Computed values

GeTe2 (space group P-3m1), (01-11) surface; r²SCAN+rVV10; surface energy per unit area 0.36 J/m^2
smithite (AgAsS2); r²SCAN+rVV10; formation enthalpy -0.12 eV/atom
K3SbO4 (space group P2/c); r²SCAN+rVV10; shear modulus μ 24 GPa; elastic modulus (E) 64 GPa
Li2Ga2TiGeO8 (space group P212121), point defect H_i; r²SCAN, against HSE06's band edges; donor transition level below the conduction band minimum 1.31 eV; distance of the deepest charge transition level from the closer band edge 1.31 eV; defect formation energy of the +1 hydrogen interstitial at the valence band edge with respect to gaseous H2 -2.29 eV
Tl2CuAsO4 (space group P21); r²SCAN; formation enthalpy -1.07 eV/atom
BaSrPdTiO6 (space group F-43m); r²SCAN; formation enthalpy -2.51 eV/atom
CsYAu4 (space group P6/mmm); r²SCAN; formation enthalpy -0.59 eV/atom
Ta2GeB2 (space group Pmmn); r²SCAN; V/N 11.9 Å^3/atom
RbThIr3Ge3 (space group P4/nmm); r²SCAN+rVV10; V/N 23.0 Å^3/atom
MgHfZr2N4 (space group P4/mmm); r²SCAN; theoretical bandgap energy 0.00 eV
PbF3 (space group P21/m); HSE06+D3; theoretical Eg^dir 3.53 eV; theoretical band gap including spin-orbit coupling 3.37 eV; D_calc 7.76 g/cc; decomposition energy (negative if stable) 12 meV per atom
Mn2Fe7Si3 (space group P-1), (001) surface; r²SCAN; surface energy per unit area 1.82 J/m^2
Mo3In (space group Pm-3n); r²SCAN; B0 223 GPa
NaGeSiN3 (space group P21); r²SCAN+rVV10; D_calc 4.07 g/cc; decomposition energy (negative if stable) 2 meV per atom; cohesive energy Ec 4.90 eV/atom
Ti13Re3Pt16N6(100) surface (space group Pm-3m); r²SCAN; surface energy per unit area 2.19 J/m^2
Li3Ga5N6 (space group R3m); HSE06; theoretical Eg^dir 2.97 eV; theoretical band gap including spin-orbit coupling 2.97 eV; D_calc 5.14 g/cc; decomposition energy (negative if stable) 72 meV per atom
CuGa2TaN4 (space group Pmn21); r²SCAN; D_calc 7.61 g/cc; decomposition energy (negative if stable) 175 meV per atom; cohesive energy Ec 5.16 eV/atom
Ca23PbW7PoO48 (space group P1); r²SCANh; total magnetic moment per atom 0.00 μB per atom
K3BiO3 (space group I-43m); BEEF-vdW; formation enthalpy -1.44 eV/atom
La2BeO4 (space group I4/mmm); r²SCAN; B0 176 GPa
NiPd3Si4 (space group Pmc21); r²SCAN; formation enthalpy -0.49 eV/atom
RbLiO (space group Pnma); DD-RSH-CAM with spin-orbit coupling; theoretical bandgap energy 5.84 eV
NiCd4 (space group Im-3m), (110) surface; r²SCAN (remark: on (110), O next to Cd and Ni, H to Ni); EFS(H2O dissociation, adjacent fragments, r²SCAN) -0.47 eV
SrGa4 (space group I4/mmm); r²SCAN; total magnetic moment per atom 0.00 μB per atom